Simulation summary

At the transition-state theory on r²SCAN+rVV10 (no better than guessing on published processes) level, the initial uptake of HfCl4 after the inhibitor butanal (100 Pa; a layer with a one-molecule gap in each cell wherever it stays) on bare Ru(0001) versus amorphous SiO2 with 4.1 OH per nm² (precursor at 10 Pa) (remark: this method missed its lab check on sticking probabilities; first steps on ideal surfaces, not a film's selectivity; one patch of a glass that a learned potential made; the slab has a lower form; this approach missed its lab check on selectivity; uptake on Ru(0001) may be too high) shows a log10 of the Ru(0001)/SiO2 uptake rate ratio at 150 °C of 0.0, a log10 of the Ru(0001)/SiO2 uptake rate ratio at 250 °C of 0.0 and a log10 of the Ru(0001)/SiO2 uptake rate ratio at 350 °C of 0.0.
According to r²SCAN+rVV10, the reaction Si-OH + H2 → Si-H + H2O of one molecule with one Si-OH bond in amorphous SiO2 with one OH group per six Si atoms (Si36O75H6 model) (at one 1.6 Å bond picked for a low product, with the attacked Si bonded to 4 O, and the leaving O to 1 H and 1 Si at an angle of 118° to the bond, with the molecule beside it, before it reacts) (remark: the glass is a bond-switching model) has a net atomic charge on the attacked Si (Bader) of 3.27 e, a Bader charge of the leaving oxygen of -1.47 e, a Bader charge on the attacking H atom of the molecule of 0.00 e and a net Bader charge on the transferring H of 0.00 e.
According to r²SCAN+rVV10 + transition-state theory with a kT/h prefactor, ordinary Ga–O bond in the vicinity of the interface of amorphous Al2O3 on amorphous InGaZnO4 (2.3 Å into the amorphous InGaZnO4 from interface 1, total charge 0, reaction: among the atoms of Ga-O + H2, a step that breaks Ga-O, In-O, In-O, In-O, Zn-O, Zn-O, Zn-O, O-Al and H-H and forms In-O, In-O, Zn-O, Zn-H, Zn-O, O-H and O-Al) (remark: one path at one site in one model; a more direct path may be much lower; may include a change elsewhere in the stack; not checked against measurements) has a base-10 logarithm of the zero-point-corrected forward rate in s⁻¹ at 125 °C of 1.0, a base-10 logarithm of the zero-point-corrected forward rate in s⁻¹ at 400 °C of 6.1, a log10(k_rev/s⁻¹) with zero-point energy correction at 125 °C of 10.5 and a log10(k_rev/s⁻¹) with zero-point energy correction at 400 °C of 11.7.
At the r²SCAN+rVV10 level, a shorted TiN/BaTiO3/TiN ferroelectric capacitor (tetragonal P4mm film, all layers (001)-oriented) (16 cation planes thick, ending in TiO2 below and BaO above, rock-salt TiN strained to fit the film, abrupt single-domain model, polarized toward the top interface, planes counted from the interface that the polarization points away from) (remark: not checked against measurements; the electrode is strained by up to 6.1%) shows an average cation Bader charge in cation layer 1 of 2.18 e, an average cation Bader charge in cation layer 2 of 1.57 e, an average cation Bader charge in cation layer 3 of 2.29 e, an average cation Bader charge in cation layer 4 of 1.56 e, an average cation Bader charge in cation layer 5 of 2.29 e and an average cation Bader charge in cation layer 6 of 1.56 e.
According to r²SCAN+rVV10//rev-vdW-DF2, the reaction CH3NCH2* → CH2NCH2* + H* on Mo/Si-terminated tetragonal MoSi2(110) (remark: the same calculation in rev-vdW-DF2 missed its lab check) has a barrier height from the adsorbed reactant to the transition state of 0.98 eV and a saddle-point energy with respect to the gaseous reactant of -1.38 eV.
At the r²SCAN+rVV10 level, SiH4-adsorbed hydroxylated m-ZrO2 (-111) surface, 4.5 bridging OH groups/nm² (not dissociated, surface concentration 0.75E14 cm-2) (remark: a bond of the surface opens) shows a length of the shortest adsorbate-to-surface H-Zr bond of 2.04 Å, a length of the shortest adsorbate-to-surface Si-O bond of 1.81 Å and a largest Si-H bond length change, adsorbed minus free molecule of 0.224 Å.
According to RPBE ΔSCF on r²SCAN+rVV10 geometries, a C atom (bonded to 2 H, N and C; C-N 1.47 Å, C-C 1.56 Å) of gaseous bis(1-dimethylamino-2-methyl-2-propoxo)germanium (Ge(dmamp)2) (in the isolated-molecule limit) has a C 1s BE (vs. E_vac, one-point calibration to experiment) of 290.61 eV and a carbon 1s core-electron binding energy shift (ΔCEBE) from C bonded to 4 H in gaseous CH4 of -0.23 eV.
At the HSE06 on r²SCAN geometries level, an O atom (bonded to 1 In and 2 Ga at 1.82 to 2.23 Å) in amorphous InGaZnO4 (cooled at 3 K/ps) (defect-free, quenched sample 4) (remark: such values missed their lab check; a learned potential made the glass) shows a nuclear quadrupole coupling constant C_Q of ¹⁷O of 5.57 MHz.
At the RPBE on r²SCAN+rVV10 geometries level, one Zn adatom on free-standing monolayer 1H-MoS2 with a 21.8° pentagon/heptagon tilt grain boundary (S-S bonded) (remark: not checked against measurements; the saddle is unconfirmed; a trap on the path costs more to leave) shows a permeation barrier across the sheet, referenced to the landing site of 0.65 eV.
At the G0W0@r²SCAN + r²SCAN relaxation energies level, interstitial silicon in C-type yttrium oxide (remark: a lower state may be missing; the host's gap may be too narrow; not converged with the cell's size; not checked against measurements) shows a charge-state transition level (2+/0) referenced to the VBM of 4.55 eV.
According to HSE06 (partly with r²SCAN force constants) + T-matrix and Boltzmann transport, carbon at the arsenic position in cubic boron arsenide (net charge -1 per defect, number density 1 x 10^20/cm^3, scattering by free charge carriers excluded) (remark: the same calculation in r2SCAN missed its lab check on dopants that give free carriers; from a small supercell, whose images affect the defect strongly) has an average defect scattering rate of 1.5 THz phonons from the force-constant difference alone of 0.011 ns⁻¹, an average defect scattering rate of 2 THz phonons from the force-constant difference alone of 0.047 ns⁻¹, an average defect scattering rate of 3 THz phonons from the force-constant difference alone of 0.49 ns⁻¹, an average defect scattering rate of 4 THz phonons from the force-constant difference alone of 3.0 ns⁻¹, an average defect scattering rate of 6 THz phonons from the force-constant difference alone of 21 ns⁻¹ and an average defect scattering rate of 8 THz phonons from the force-constant difference alone of 34 ns⁻¹.
According to LC-ωPBE-D3(BJ)/SMD//B3LYP-D4 with no outer waters, F⁻ binding to [CeF(H2O)7]³⁺ in water to give [CeF2(H2O)6]²⁺ and H2O (remark: the same calculation in ωB97M-V/SMD missed its lab check; the method's mean absolute error on like measurements is 8.8 log units) has a common logarithm of the equilibrium binding constant at 25 °C of 26.8.